DFT results

formula; symmetry; functional; result
C₉H₈ClCoN₃O₃; Cc; r2SCAN+rVV10 shifted to the HSE06 gap; "refractive index at 589 nm (at 10° from c) 1.55; refractive index at 589 nm (at 18° from a) 1.83; refractive index at 589 nm (along b) 1.92"
PtRbO₂; Cmcm; r2SCAN shifted to the HSE06 gap; "refractive index at 589 nm (along a) 1.68; refractive index at 589 nm (along b) 2.02; refractive index at 589 nm (along c) 1.37"
Nd₄O₄Se₃; Amm2; r2SCAN shifted to the HSE06 gap; "refractive index at 589 nm (along a) 4.37; refractive index at 589 nm (along b) 2.41; refractive index at 589 nm (along c) 2.29"
Ce2BeS4; P21/m; r2SCAN shifted to the HSE06 gap; "refractive index at 589 nm (at 31° from b) 2.53; refractive index at 589 nm (at 29° from a) 2.58; refractive index at 589 nm (at 13° from c) 2.77"
ordered LiBr₀.₇₅Cl₀.₂₅; Pmn2₁; r2SCAN shifted to the HSE06 gap; "refractive index at 589 nm (along a) 1.66; refractive index at 589 nm (along b) 1.66; refractive index at 589 nm (along c) 1.67"
alpha-Cu₄BaS₃; -; r2SCAN shifted to the HSE06 gap; "refractive index at 589 nm (along a) 3.30; refractive index at 589 nm (along b) 3.34; refractive index at 589 nm (along c) 3.01"
USrRbCl₆; P3̄1c; r2SCAN+U shifted to the HSE06 gap; "refractive index at 589 nm (across c) 1.66; refractive index at 589 nm (along c) 1.63"
In₂DyNaCl₆; R3; r2SCAN+rVV10 shifted to the HSE06 gap; "refractive index at 589 nm (across c) 1.97; refractive index at 589 nm (along c) 1.96"
TiOS; P2₁/m; r2SCAN+rVV10 shifted to the HSE06 gap; "refractive index at 589 nm (along c) 2.59; refractive index at 589 nm (perpendicular to the bc plane) 2.86; refractive index at 589 nm (along b) 3.41"
UTlBr₅; C2/c; r2SCAN+U shifted to the HSE06 gap; "refractive index at 589 nm (at 14° from c) 1.87; refractive index at 589 nm (along b) 1.95; refractive index at 589 nm (at 38° from a) 1.98"
LiRbSbCl₆; P312; r2SCAN+rVV10 shifted to the HSE06 gap; "refractive index at 589 nm (across c) 1.91; refractive index at 589 nm (along c) 1.83"
Cr₃Sr₅F₁₉; P1; r2SCAN+U shifted to the HSE06 gap; "refractive index at 589 nm (at 15° from a) 1.52; refractive index at 589 nm (at 38° from c) 1.53; refractive index at 589 nm (at 48° from b) 1.53"